DFT results

formula	functional	remark	high-frequency dielectric constant	static dielectric constant ε0
amorphous Si40Ge28W24Ti8 oxide	r2SCAN+rVV10	a learned potential made the glass	2.68	6.33
a-SiAlPMgOx (Si:Al:P:Mg = 62:18:13:7)	r2SCAN+rVV10	a learned potential made the glass	2.21	4.41